First-principles data

| formula | system | method | remark | result |
|---|---|---|---|---|
| gas-phase ligand exchange between WO2(C2H5)Cl and Zn(C2H5)2 to form WO2(C2H5)2 and Zn(C2H5)Cl | - | ωB97M-V//ωB97X-D3(BJ) | not checked against measurements | enthalpy of reaction at 298 K -28.7 kJ mol⁻¹; Gibbs free energy change for the reaction at 100 °C and 1 bar -24.4 kJ mol⁻¹; Gibbs free energy change for the reaction at 200 °C and 1 bar -23.3 kJ mol⁻¹; Gibbs free energy change for the reaction at 300 °C and 1 bar -22.3 kJ mol⁻¹; Gibbs free energy change for the reaction at 400 °C and 1 bar -21.2 kJ mol⁻¹ |
| gas-phase ligand exchange between WHCl5 and SiH4 to form WH2Cl4 and SiH3Cl | - | r²SCAN-D4//ωB97X-D3(BJ) | not checked against measurements | enthalpy of reaction at 298 K -43.4 kJ mol⁻¹ |
| gas-phase oxidative addition Ir(EtCp) + HBr → IrH(EtCp)Br | - | CCSD(T)//ωB97X-D3(BJ) | the same calculation in ωB97M-V missed its lab check on transition metals' reaction enthalpies; strong spin-orbit coupling is left out | enthalpy of reaction at 298 K -385.2 kJ mol⁻¹ |
| gas-phase proton-transfer reaction MoO2BrI + HI → MoO2I2 + HBr | - | PBE0-D3(BJ)//ωB97X-D3(BJ) | the same calculation in ωB97M-V missed its lab check on transition metals' reaction enthalpies | enthalpy of reaction at 298 K 2.1 kJ mol⁻¹ |
| gas-phase oxidative addition Ru(PhEt) + PH3 → RuH(PhEt)(PH2) | PhEt: ethylbenzene | r²SCAN-D4//ωB97X-D3(BJ) (ωB97X-V for some structures) | the same calculation in ωB97M-V missed its lab check on transition metals' reaction enthalpies | enthalpy of reaction at 298 K -256.8 kJ mol⁻¹ |
| gas-phase proton-transfer reaction Nb(CH3)3Cl2 + HCOOH → Nb(HCOO)(CH3)3Cl + HCl | - | r²SCAN-D4//ωB97X-D3(BJ) | the same calculation in ωB97M-V missed its lab check on transition metals' reaction enthalpies | enthalpy of reaction at 298 K 13.3 kJ mol⁻¹ |
| the gas-phase protolysis WO(CH3O)F3 + CH3OH → WO(CH3O)2F2 + HF | - | ωB97M-V//ωB97X-D3(BJ) | this method missed its lab check on transition metals' reaction enthalpies | enthalpy of reaction at 298 K 11.8 kJ mol⁻¹; Gibbs free energy change for the reaction at 100 °C and 1 bar 21.1 kJ mol⁻¹; Gibbs free energy change for the reaction at 200 °C and 1 bar 23.7 kJ mol⁻¹; Gibbs free energy change for the reaction at 300 °C and 1 bar 26.2 kJ mol⁻¹; Gibbs free energy change for the reaction at 400 °C and 1 bar 28.6 kJ mol⁻¹ |
| the gas-phase silylation CuI + SiHCl3 → Cu(SiCl3) + HI | - | ωB97M-V//ωB97X-D3(BJ) | not checked against measurements | enthalpy of reaction at 298 K 93.6 kJ mol⁻¹; Gibbs free energy change for the reaction at 100 °C and 1 bar 94.9 kJ mol⁻¹; Gibbs free energy change for the reaction at 200 °C and 1 bar 95.5 kJ mol⁻¹; Gibbs free energy change for the reaction at 300 °C and 1 bar 96.0 kJ mol⁻¹; Gibbs free energy change for the reaction at 400 °C and 1 bar 96.6 kJ mol⁻¹ |
| the gas-phase insertion AlF3 + SiHCl → Al(SiHClF)F2 | - | PW6B95-D3(BJ)//ωB97X-D3(BJ) | - | enthalpy of reaction at 298 K -150.3 kJ mol⁻¹ |
| the gas-phase ligand exchange SnH2(CH3)2 + AlH3 → SnH3(CH3) + AlH2(CH3) | - | PW6B95-D3(BJ)//ωB97X-D3(BJ) | not checked against measurements | enthalpy of reaction at 298 K -22.2 kJ mol⁻¹ |
| the gas-phase ligand exchange GaH2(CH3) + SiH4 → GaH3 + SiH3CH3 | - | PBE0-D3(BJ)//ωB97X-D3(BJ) | not checked against measurements | enthalpy of reaction at 298 K -8.5 kJ mol⁻¹ |
| the gas-phase silylation MgCp2 + SiH4 → Mg(SiH3)Cp + CpH | - | ωB97M-V//ωB97X-D3(BJ) | not checked against measurements | enthalpy of reaction at 298 K 126.2 kJ mol⁻¹; Gibbs free energy change for the reaction at 100 °C and 1 bar 107.1 kJ mol⁻¹; Gibbs free energy change for the reaction at 200 °C and 1 bar 102.1 kJ mol⁻¹; Gibbs free energy change for the reaction at 300 °C and 1 bar 97.2 kJ mol⁻¹; Gibbs free energy change for the reaction at 400 °C and 1 bar 92.4 kJ mol⁻¹ |
| gas-phase protolysis MnCp2 + PH3 → Mn(PH2)Cp + CpH | - | PBE0-D3(BJ)//ωB97X-D3(BJ) | the same calculation in ωB97M-V missed its lab check on transition metals' reaction enthalpies; a ground state's spin is unsure | enthalpy of reaction at 298 K 56.2 kJ mol⁻¹ |
| gas-phase ligand exchange between Mo(CH2CHCH2)4 and Si2H6 to form MoH(CH2CHCH2)3 and CH2CHCH2SiH2SiH3 | - | PBE0-D3(BJ)//ωB97X-D3(BJ) | not checked against measurements | enthalpy of reaction at 298 K 37.0 kJ mol⁻¹ |
| gas-phase ligand exchange between Ta(CH3)3Cl2 and Ga(CH3)3 to form Ta(CH3)4Cl and Ga(CH3)2Cl | - | r²SCAN-D4//ωB97X-D3(BJ) | not checked against measurements | enthalpy of reaction at 298 K 47.5 kJ mol⁻¹ |
| gas-phase ligand exchange Ni(tmeda)Cl2 + AlI3 → Ni(tmeda)ClI + AlClI2 | tmeda: tetramethylethylenediamine | r²SCAN-D4//ωB97X-D3(BJ) | not checked against measurements | enthalpy of reaction at 298 K -26.9 kJ mol⁻¹ |
| the gas-phase oxidative addition Rh(hfac)(CO)2 + HCl → RhH(hfac)Cl(CO)2 | hfac: hexafluoroacetylacetonate | PW6B95-D3(BJ)//ωB97X-D3(BJ) | the same calculation in ωB97M-V missed its lab check on transition metals' reaction enthalpies | enthalpy of reaction at 298 K 31.3 kJ mol⁻¹ |
| gas-phase oxidative addition of HF at Rh(C2H4)2(acac) to form RhH(C2H4)2(acac)F | acac: acetylacetonate | PW6B95-D3(BJ)//ωB97X-D3(BJ) | the same calculation in ωB97M-V missed its lab check on transition metals' reaction enthalpies | enthalpy of reaction at 298 K 68.3 kJ mol⁻¹ |
| the gas-phase protolysis Rh(MeCp)(chd) + N2H4 → Rh(NH2NH)(chd) + MeCpH | MeCpH: 1-methylcyclopentadiene, chd: 1,3-cyclohexadiene | PW6B95-D3(BJ)//ωB97X-D3(BJ) | the same calculation in ωB97M-V missed its lab check on transition metals' reaction enthalpies | enthalpy of reaction at 298 K 147.6 kJ mol⁻¹ |
| gas-phase protolysis SiH(N(CH3)2)3 + PH3 → CH3N(CH3)Si(N(CH3)2)(PH2)N(CH3)CH3 + H2 | - | ωB97M-V//ωB97X-D3(BJ) | - | enthalpy of reaction at 298 K -6.9 kJ mol⁻¹; Gibbs free energy change for the reaction at 100 °C and 1 bar 4.3 kJ mol⁻¹; Gibbs free energy change for the reaction at 200 °C and 1 bar 6.7 kJ mol⁻¹; Gibbs free energy change for the reaction at 300 °C and 1 bar 8.7 kJ mol⁻¹; Gibbs free energy change for the reaction at 400 °C and 1 bar 10.4 kJ mol⁻¹ |
| gas-phase proton-transfer reaction AlF3 + CH3SH → Al(CH3S)F2 + HF | - | r²SCAN-D4//ωB97X-D3(BJ) | - | enthalpy of reaction at 298 K 72.6 kJ mol⁻¹ |
| gas-phase proton-transfer reaction Zr(CH3O)3Cl + CH3OH → Zr(CH3O)4 + HCl | - | PBE0-D3(BJ)//ωB97X-D3(BJ) | the same calculation in ωB97M-V missed its lab check on transition metals' reaction enthalpies | enthalpy of reaction at 298 K 40.4 kJ mol⁻¹ |
| gas-phase reaction CH2CNCCH → CHCNC + CH2 | - | r²SCAN+rVV10//PBE0-D3(BJ) | not checked against measurements | reaction enthalpy at 298 K 401.4 kJ mol⁻¹ |
| gas-phase ligand exchange between YCl3 and AlI3 to form YCl2I and AlClI2 | - | PW6B95-D3(BJ)//ωB97X-D3(BJ) | not checked against measurements | enthalpy of reaction at 298 K -0.8 kJ mol⁻¹ |
| gas-phase insertion pathway from Ti(CH3)Cl3 + SiF2 to Ti(SiF2CH3)Cl3 | - | r²SCAN-D4//ωB97X-D3(BJ) | the same calculation in ωB97M-V missed its lab check on transition metals' reaction enthalpies | enthalpy of reaction at 298 K -144.5 kJ mol⁻¹ |
| the gas-phase abstraction W((CH3)3CN)2(N(CH3)2)2 + H → W(CH3C(CH2)(CH3)N)((CH3)3CN)(N(CH3)2)2 + H2 | - | r²SCAN-D4//ωB97X-D3(BJ) | the same calculation in ωB97M-V missed its lab check on transition metals' reaction enthalpies | enthalpy of reaction at 298 K -20.9 kJ mol⁻¹ |
| gas-phase proton-transfer reaction SiH2Cl2 + CH3CH2OH → SiHCl2OCH2CH3 + H2 | - | r²SCAN-D4//ωB97X-D3(BJ) | - | enthalpy of reaction at 298 K -115.6 kJ mol⁻¹ |
| gas-phase oxidative addition of HBr to Ru(CO)4 to form RuHBr(CO)4 | - | ωB97M-V//ωB97X-D3(BJ) | this method missed its lab check on transition metals' reaction enthalpies | enthalpy of reaction at 298 K -173.6 kJ mol⁻¹; Gibbs free energy change for the reaction at 100 °C and 1 bar -117.0 kJ mol⁻¹; Gibbs free energy change for the reaction at 200 °C and 1 bar -101.6 kJ mol⁻¹; Gibbs free energy change for the reaction at 300 °C and 1 bar -86.1 kJ mol⁻¹; Gibbs free energy change for the reaction at 400 °C and 1 bar -70.8 kJ mol⁻¹ |
| the gas-phase abstraction Ta((CH3)3CN)(N(CH3)2)3 + OH → Ta((CH3)3CN)(CH3NCH2)(N(CH3)2)2 + H2O | - | PBE0-D3(BJ)//ωB97X-D3(BJ) | the same calculation in ωB97M-V missed its lab check on transition metals' reaction enthalpies | enthalpy of reaction at 298 K -117.6 kJ mol⁻¹ |
| gas-phase reaction Co(tmeda)Cl2 + NH2 → Co(CH3N(CH3)CH2CHN(CH3)CH3)Cl2 + NH3 | tmeda: tetramethylethylenediamine | PW6B95-D3(BJ)//ωB97X-D3(BJ) | the same calculation in ωB97M-V missed its lab check on transition metals' reaction enthalpies; spin-contaminated | enthalpy of reaction at 298 K -71.6 kJ mol⁻¹ |
| the gas-phase ligand exchange NbHF4 + AlH3 → NbH2F3 + AlH2F | - | PW6B95-D3(BJ)//ωB97X-D3(BJ) | not checked against measurements | enthalpy of reaction at 298 K -15.6 kJ mol⁻¹ |
| gas-phase ligand exchange between MoCl4 and GeH4 to form MoHCl3 and GeH3Cl | - | ωB97M-V//ωB97X-D3(BJ) | not checked against measurements | enthalpy of reaction at 298 K 32.6 kJ mol⁻¹; Gibbs free energy change for the reaction at 100 °C and 1 bar 22.0 kJ mol⁻¹; Gibbs free energy change for the reaction at 200 °C and 1 bar 18.7 kJ mol⁻¹; Gibbs free energy change for the reaction at 300 °C and 1 bar 15.3 kJ mol⁻¹; Gibbs free energy change for the reaction at 400 °C and 1 bar 11.7 kJ mol⁻¹ |